{"formula": "SiO₂ on the (0001) and (000-1) surfaces of 4H-SiC", "case": "Si atom (bonded to 1 H at 1.46 Å and 3 C at 1.87 to 1.92 Å; bonded to the added H; 0.8 Å into the 4H-SiC from the interface at the Si face (0001) of 4H-SiC) at an O vacancy with added 2 H (charge 0; 1.0 Å into the amorphous SiO2 from the interface at the Si face (0001) of 4H-SiC) in a stack", "xc": "HSE06 hybrid DFT", "remark": "one small model of the interface", "IAO partial charge on Si in the ground state [e]": 0.91}
{"formula": "SiO2 on Si(110)", "case": "Si atom (bonded to 1 H at 1.59 Å and 3 Si at 2.34 Å; bonded to the added H; 9.0 Å into the Si from the interface) at interstitial H (charge +1; 7.8 Å into the Si from the interface) in a stack", "xc": "HSE06 hybrid DFT", "remark": "one small model of the interface", "IAO partial charge on Si in the ground state [e]": 0.22}
{"formula": "SiO₂ with an underlying Si₃N₄ layer", "case": "Si atom (bonded to 4 N at 1.69 to 1.94 Å; 2.7 Å from the defect's centre; 6.4 Å into the amorphous Si3N4 from the other interface) at an N vacancy (charge +1; 6.2 Å into the amorphous Si3N4 from the interface) in a stack", "xc": "HSE06 hybrid DFT", "remark": "one small model of the interface", "IAO partial charge on Si in the ground state [e]": 1.44}
{"formula": "HfO₂/SiO₂ on a (001)-oriented silicon substrate", "case": "Si atom (bonded to 3 O at 1.66 to 1.67 Å and 1 Hf at 3.08 Å; 1.4 Å from the defect's centre; 2.6 Å into the amorphous SiO2 from the Si/SiO2 interface at the channel's lower face) at an O vacancy (charge 0; 2.6 Å into the amorphous SiO2 from the SiO2/HfO2 interface nearest the channel's lower face) in a stack", "xc": "HSE06 hybrid DFT", "remark": "one small model of the interface", "IAO partial charge on Si in the ground state [e]": 1.04}
{"formula": "HfO₂ (monoclinic, (001) orientation) on SiO₂ (amorphous)", "case": "Si atom (bonded to 3 O at 1.67 to 1.74 Å and 1 Hf at 2.82 Å; 1.3 Å from the defect's centre; 0.7 Å into the amorphous SiO2 from the interface) at an O vacancy (charge 0; 0.6 Å into the amorphous SiO2 from the interface) in a stack", "xc": "HSE06 hybrid DFT", "remark": "one small model of the interface", "IAO partial charge on Si in the ground state [e]": 1.09}
{"formula": "Si₄O₅N₂/Si(001) stack", "case": "Si atom (bonded to 1 H at 1.50 Å and 3 Si at 2.36 to 2.43 Å; bonded to the added H; 0.8 Å into the Si from the interface) at an O vacancy with added H (charge +1; 0.1 Å into the Si from the interface) in a stack", "xc": "HSE06 hybrid DFT", "remark": "one small model of the interface", "IAO partial charge on Si in the ground state [e]": 0.01}
{"formula": "SiO₂ on (001)-oriented Si₀.₅Ge₀.₅ strained to match the silicon lattice", "case": "Si atom (bonded to 1 H at 1.48 Å, 2 O at 1.62 to 1.64 Å and 1 Si at 2.30 Å; bonded to the added H; at the interface) at interstitial H (charge -1; 1.0 Å into the amorphous SiO2 from the interface) in a stack", "xc": "HSE06 hybrid DFT", "remark": "one small model of the interface; the alloy is an ordered stand-in; includes a wider rearrangement of the stack; atoms move off their sites", "IAO partial charge on Si in the ground state [e]": 1.12}
{"formula": "HfO₂/SiO₂ on strained Si₀.₇₅Ge₀.₂₅(001) with the in-plane lattice constant of Si", "case": "Si atom (bonded to 2 Si at 2.32 to 2.34 Å and 1 Ge at 2.36 Å; 2.9 Å from the defect's centre; 4.7 Å into the Si0.75Ge0.25 from the Si0.75Ge0.25/SiO2 interface at the channel's upper face) at a Si vacancy with added 3 H (charge +1; 2.9 Å into the Si0.75Ge0.25 from the Si0.75Ge0.25/SiO2 interface at the channel's upper face) in a stack", "xc": "HSE06 hybrid DFT", "remark": "one small model of the interface; the alloy is an ordered stand-in", "IAO partial charge on Si in the ground state [e]": 0.18}
{"formula": "SiO₂/GaN(11̄00) interface", "case": "Si atom (bonded to 3 O at 1.59 to 1.71 Å and 1 N at 1.73 Å; 3.1 Å from the defect's centre; 0.9 Å into the amorphous SiO2 from the interface) at a Ga dangling bond (backed by three N) with added H (charge +2; 0.3 Å into the amorphous SiO2 from the interface) in a stack", "xc": "HSE06 hybrid DFT", "remark": "one small model of the interface; the passivant doesn't stay bonded at the defect; a bond of the stack has broken; the defect has rebonded away from its first site", "IAO partial charge on Si in the ground state [e]": 1.74}